With rev-vdW-DF2//r2SCAN+rVV10, we obtain for the etch step *Ru + *Cl → RuCl(g) (the Ru is an adatom, and takes Cl from the terrace) on Ru(0001) bearing 1.0 terrace Cl per nm² (1.01 nm² slab cell) (remark: not checked against measurements; the open-shell product is less sure) a reaction energy to the separated products of 5.91 eV and an E_des (from the most stable adsorbed form found) of 5.88 eV. With DD-r2SCAN, we obtain for Ag on Si's site in beta-Si3N4 (P63/m) (net spin 2 μB at charge -1 and 1 μB at charge -2) (remark: from an extrapolated curve; such barriers missed their lab check, and real ones can be far lower) a classical hole capture barrier at charge -2 from the configuration coordinate diagram of 1.63 eV. With r2SCAN ΔSCF on r2SCAN+rVV10 geometries, we obtain for a surface Si atom (bonded to 2 Si and 4 Ti, and to C of the adsorbate; 0.1 Å above the adsorbate-free surface's top heavy atom; one of 2 alike) beside intact adsorbed hexafluorobutadiene on clean C54-TiSi2(001) slab (adsorbed at a surface density of 0.64 × 10¹⁴ per cm²) (remark: its lab check passed, but had no case like this; the thin slab distorts; the surface is metastable, as it has a lower form; at best metastable, as a reacted form is lower) a Si 2p3/2 core-electron binding energy (CEBE) from E_F on a scale anchored to one measured line of 99.45 eV, a Si 2p3/2 binding energy shift relative to the substrate peak of 0.47 eV, an initial-state part of BE(Si 2p3/2) − BE(substrate Si 2p3/2) of 0.43 eV and a final-state contribution to the Si 2p3/2 core-level shift relative to the substrate peak of 0.04 eV. Calculations on HfO2:Ce in the polar orthorhombic phase at 12.5% cation substitution, the dopants filling adjacent (100) cation planes in turn (supercell of Hf28Ce4O64, σ_ij = 0 for all components) with LDA yield a tr(ε^S)/3 (static, relative) of 23.7, a static dielectric constant for E ∥ a (long axis), clamped cell of 20.8, a static dielectric tensor component ε_22 at constant strain of 25.6 and a polar-axis (c) static dielectric constant, strain-clamped of 24.7.